| Crystal | Symmetry | System | Functional | Remark | Result |
|---|---|---|---|---|---|
| LaPt2Ge | Pnma | - | optB88-vdW | doubtful: it includes the strain energy of another functional's geometry | energy of formation -0.9 eV/atom |
| Mn2AlB2 MAB phase | Cmmm | substitutional germanium on the aluminum site (Ge_Al), site fraction 1/5 | PBEsol+DMFT | - | largest lasting moment of a d shell in the paramagnet 0.480 μB; largest instantaneous moment of a d shell 1.877 μB |